[LDA] Cd₃TeS₂ in Cmc2₁: average volume per atom = 27.1 Å³/atom
[HSE06@PBE] Mg₂PbSeTe₂ in Cm: computed smallest direct gap = 2.061 eV